Calculated properties

According to BEEF-vdW, tetragonal Y2Ni4AlSi3 (P-4m2) ((001)-plane biaxial strain: -0.8%) has a volume of 15.2 Å³ per atom.